[rev-vdW-DF2] trigonal AlGa3Se3Te (space group P3m1), at 1 GPa: mean electron mass = 0.10 electron masses
[DFT (LDA)] orthorhombic Co2Pt (space group Cmcm): net moment = 1.3 μB per atom
[PET-OMAD-S (machine-learned potential)] trigonal BIn2N2Sb (space group P3m1) (remark: doubtful: it includes the strain energy of another functional's geometry): energy of formation = 0.3 eV per atom
[WC] cubic Ca2O6SnTi (space group Fm-3m), on the lattice of Pb2TiSnO6: calculated band gap = 3.0 eV
[vdW-DF-C09] trigonal GaSTeTl (space group P3m1), +3% biaxial strain in the (0001) plane, other dimensions held: density of states within about 0.2 eV of the Fermi level = 0.101 states/eV per atom, energy relative to the unstrained cell = 10.65 meV/atom, mean in-plane stress, positive in tension = 1.921 GPa
[HSEsol] tetragonal CdPb4S5 (space group I4/mmm): mean electron mass = 0.25 electron masses
[DFT (LDA)] LiLuNiSi (space group F-43m): mean electron mass = 0.70 electron masses
[PET-OMat-S+D3(BJ) (machine-learned potential)] tetragonal As4CdGa2Sn (space group I-42m) (remark: without LO-TO splitting): top optical phonon = 239 cm⁻¹
[r2SCAN+D3(BJ)] gray As (space group R-3m), +4.5% uniaxial strain along [11-20]: lattice constant a = 3.760 Å, lattice constant c = 10.42 Å, density = 5.694 g/cm³, mean distance to the nearest neighbour = 2.494 Å, shortest distance from As to its first shell of neighbours = 2.494 Å, longest distance from As to its first shell of neighbours = 2.552 Å [experiment: unstrained As (arsenic type, R-3m): a = 3.768, c = 10.574 Å; unstrained As (α, R-3m): density = 5778 kg/m³ (299 K)]
[DFT (LDA)] Pb3Nb2O8 (space group R-3m): calculated band gap = 2.9 eV [experiment: Pb3Nb2O8 (phase not stated): band gap = 2.72 eV]
[DFT (r2SCAN)] WMoO6 (space group P4/mmm): lattice constant a = 3.801 Å, lattice constant c = 7.602 Å, density = 5.682 g/cm³, mean distance to the nearest neighbour = 1.899 Å
[r2SCAN+rVV10] monoclinic B2Ge2H12N2 (space group P21/c), at 4 GPa: volume = 8 Å³ per atom
[DFT (r2SCAN)] orthorhombic CNb3Sn (space group Cmcm), +2% biaxial strain in the (100) plane: mean in-plane stress, positive in tension = 3.454 GPa
[PET-OMAD-S (machine-learned potential)] Al2STe2 (space group Imm2): lowest optical phonon at the zone centre (negative if imaginary) = 72.74 cm⁻¹
[r2SCAN+D3(BJ)-ATM] monoclinic F2GaO8P2Sr2 (space group P21/c), +0.75% biaxial strain in the (001) plane: energy relative to the unstrained cell = 0.700 meV/atom, mean in-plane stress, positive in tension = 1.165 GPa
[PBEsol+DMFT] tetragonal Co4NiPd4 (space group I4/mmm): largest lasting moment of a d shell in the paramagnet = 1.426 μB, largest instantaneous moment of a d shell = 1.831 μB, mass enhancement of the quasiparticles = 3.564